| formula | space group | theory | remark | formation energy [eV per atom] | measured |
|---|---|---|---|---|---|
| Ca₂MgNAs | No. 123 | SevenNet-0 (machine-learned potential) | - | -1.01 | - |
| HfPdNiAl | No. 216 | r2SCAN | - | -0.70 | - |
| Ca₂Zn₃ | No. 71 | BLYP | doubtful: it includes the strain energy of another functional's geometry | -0.34 | - |
| YScAu₂Ge₂ | No. 156 | HSE06 | doubtful: it includes the strain energy of another functional's geometry | -0.86 | - |
| ordered CsZnAs₀.₂₅P₀.₇₅ | No. 44 | HSE06 | - | -0.47 | - |
| YHfIn₂ | No. 123 | LDA | - | -0.33 | - |
| Ba4P2O | Cmce | MACE-MPA-0 (machine-learned potential) | - | -1.45 | - |
| ordered Cs₀.₂₅Rb₀.₅K₀.₂₅H | No. 123 | LDA | - | -0.27 | - |
| Zn₂HgSeTe₂ | No. 8 | MACE-MPA-0 (machine-learned potential) | - | -0.43 | - |
| Y₃Ir₂Pd | No. 123 | r2SCAN | - | -0.91 | - |
| B₂PSb | No. 122 | LDA | - | 0.01 | - |
| RbLi₂F₃ | No. 139 | r2SCAN | - | -3.06 | - |
| Cd2Zn2STe2Se | Pm | HSE06 | - | -0.67 | - |
| Mg₂Pd | No. 164 | r²SCAN+rVV10 | - | -0.47 | - |
| Ca2N2S | C2/c | HSE06 | - | -1.09 | - |
| Cd3HgS4 | Cmmm | PET-OMat-S (machine-learned potential) | - | -0.37 | - |
| ZnPbSnSe₃ | No. 156 | PBEsol | - | -0.43 | - |
| InSbS₂Se | No. 11 | PBEsol+D3(BJ) | doubtful: it includes the strain energy of another functional's geometry | -0.37 | - |
| CdAgCl₃ | No. 162 | r²SCAN+D4 | doubtful: it includes the strain energy of another functional's geometry | -1.09 | - |
| 2H-GaAs | - | RPA@r²SCAN | - | -0.43 | GaAs (F-43m): formation enthalpy = -17 kcal/mol (298 K) |
| AgZnGa₆ | No. 123 | HSE06 | - | 0.06 | - |
| Nb₂Mn | No. 140 | HSE06 | - | 0.36 | - |
| SrAu₃Ag₂ | No. 191 | vdW-DF-cx | - | -0.35 | - |
| CaPdTe | F-43m | MS2 | doubtful: it includes the strain energy of another functional's geometry | -1.05 | - |